With PBEsol, we obtain for AlZnScO4 (No. 160) an electron effective mass of 0.40 electron masses.